Calculated properties

When C16H12BF4FeNO2 [P-1] is calculated with r2SCAN+rVV10, the avg. Bader vol. (N) is 11.4 Å^3, the avg. Bader vol. (H) is 6.2 Å^3, the avg. Bader vol. (Fe) is 8.8 Å^3, the avg. Bader vol. (B) is 1.0 Å^3, the avg. Bader vol. (C) is 10.4 Å^3 and the avg. Bader vol. (O) is 17.7 Å^3.